First-principles data

crystal; symmetry; case; functional; result
Ag6BMg2; Fm-3m, cubic; cell parameters taken from Mg2Pt6B; BEEF-vdW; density of states N(E) averaged over approximately E_F ± 0.2 eV 0.239 states/eV per atom
BBaPRu2; I4mm, tetragonal; -; SevenNet-l3i5 (machine-learned potential); cell volume per atom 19 Å^3/atom